With r2SCAN meta-GGA, we obtain for La₂Pt₃Zn₂ (Cmcm) a real part ε_1 of the complex permittivity for 633 nm light of -3.1 and an imaginary part of the dielectric function at 633 nm of 18.

Calculations on RuRh4Pt4 (I4/mmm) with r2SCAN meta-GGA yield a real part ε_1 of the complex permittivity for 633 nm light of -30 and an imaginary part of the dielectric function at 633 nm of 31.

Calculations on Y2AuAl2 (P4/mbm) with r2SCAN meta-GGA yield a real part ε_1 of the complex permittivity for 633 nm light of 0.23 and an imaginary part of the dielectric function at 633 nm of 21.

Calculations on Pt9ZnSb2 (P4/mmm) with r2SCAN meta-GGA yield a real part ε_1 of the complex permittivity for 633 nm light of 15 and an imaginary part of the dielectric function at 633 nm of 37.

With r2SCAN meta-GGA, we obtain for Sr2Zn15Al2 (R-3m) a real part ε_1 of the complex permittivity for 633 nm light of -12 and an imaginary part of the dielectric function at 633 nm of 44.

With r2SCAN meta-GGA, we obtain for CuSeS (Pmn2₁) a real part ε_1 of the complex permittivity for 633 nm light of 1.3 and an imaginary part of the dielectric function at 633 nm of 2.8.

With r2SCAN meta-GGA, we obtain for TaNbGe₄ (C2/m) a real part ε_1 of the complex permittivity for 633 nm light of 6.9 and an imaginary part of the dielectric function at 633 nm of 23.

Calculations on SrPtBi2 (Cmmm) with r2SCAN+rVV10 yield a real part ε_1 of the complex permittivity for 633 nm light of 2.8 and an imaginary part of the dielectric function at 633 nm of 15.